Calculated properties

diamond (C), S_C center, charge -1, spin 1/2, about C2v symmetry, nucleus: C with 4 C at 1.52 to 1.55 Å, 3.75 Å from the atom with the most spin, mean of 4 alike by PBEsol on HSE06 geometries (remark: probably depends on the cell's size) → isotropic ¹³C hyperfine coupling a 24.0 MHz, axial ¹³C hyperfine coupling b (A∥ = a + 2b) 0.88 MHz, net spin on the atom (in its Voronoi cell) 0.011 electrons
4H-CSi (P6_3mc, no. 186), pair made of a Si-on-C antisite and a vanadium substitutional on Si, 4H polytype, charge 0, spin 1/2, on the quasi-cubic site of C and the quasi-cubic site of Si, about C1 symmetry, nucleus: C with 3 Si at 1.85 to 1.86 Å and 1 V at 1.97 Å, 1.97 Å from the atom with the most spin by DD-PBE0 on HSE06 geometries → isotropic ¹³C hyperfine coupling a -12.6 MHz, axial ¹³C hyperfine coupling b (A∥ = a + 2b) 2.45 MHz, net spin on the atom (in its Voronoi cell) 0.008 electrons